DFT results

Within MACE-MPA-0 (machine-learned potential), Ga3AlP3As (Cm) (-1.5% biaxial strain in the (010) plane) is found to have an energy relative to the unstrained cell of 4.884 meV/atom and a mean in-plane stress, positive in tension of -2.440 GPa.
Within MEAM (force field), Mn2Fe3Ni5 (P2/m) (+1.5% biaxial strain in the (001) plane) (remark: doubtful: it relaxed to a cell whose proportions differ from the given one's by over 8%) is found to have an energy relative to the unstrained cell of 4.324 meV/atom and a mean in-plane stress, positive in tension of 3.905 GPa.
TaNbVC2 (R3m) (+0.75% uniaxial strain along [0001]) was studied in PET-OMAD-S (machine-learned potential), where its energy relative to the unstrained cell equals 0.741 meV/atom and its uniaxial stress, positive in tension equals 2.571 GPa.
Within DFT-LDA, Al2NP (P3m1) (+2.4% biaxial strain in the (10-10) plane) is found to have an energy relative to the unstrained cell of 11.93 meV/atom and a mean in-plane stress, positive in tension of 5.447 GPa.